First-principles data

Ca3CuN2O in P4/mmm, +2% uniaxial strain along [001] by HSE12s → density of states within about 0.2 eV of the Fermi energy 0.440 states/eV per atom, E_strain 3.729 meV per atom, σ (uniaxial, tension positive) 3.885 GPa
Nb6C in P-31m by PBEsol+DMFT → largest long-lived d-shell local moment in the paramagnetic state 0.109 μB, largest instantaneous d-shell magnetic moment 1.726 μB, mass enhancement m*/m 1.110
CdMn3Se2Te2 in R3m, at 1.5 GPa by HISS (remark: not the ground state) → net magnetization 1.9 μB/atom
VPd7Ge2 in I4/mmm by MACE-MPA-0 (machine-learned potential) → bulk modulus 139 GPa